Simulation summary

At the MACE-MPA-0 (machine-learned potential) level, ordered Ta$_{0.25}$Nb$_{0.75}$C [No. 65] (under biaxial strain of +2% in the (001) plane) shows an E$_{strain}$ of 17.09 meV per atom and a direction-averaged in-plane stress σ$_{ip}$ (positive for tension) of 11.65 GPa.

According to MACE-MPA-0 (machine-learned potential), the tungsten molybdenum silicide W$_2$MoSi$_6$ [No. 21] (uniaxial [100] strain of +3%) has an E$_{strain}$ of 15.53 meV per atom and a σ (uniaxial, tension positive) of 11.77 GPa.